Simulation summary

We ran r2SCAN on the (110) surface of Sc2Zr3CoNi4Sn5 in C2 and found that its surface energy is 1.80 J/m².